formula  symmetry  functional  result
Zn2Rh4NiGe  P4/mmm, No. 123  r2SCAN  electric field gradient (EFG) Vzz at germanium nuclei 0.35 ×10²¹ V/m²; asymmetry parameter of the electric field gradient at Ge 0.00; abs(CQ) for Ge 1.66 MHz; highest-frequency Ge NQR line 0.277 MHz
Sn2Rh2Mg  P4/mbm, No. 127  r2SCAN  electric field gradient (EFG) Vzz at tin nuclei 6.81 ×10²¹ V/m²; asymmetry parameter of the electric field gradient at Sn 0.62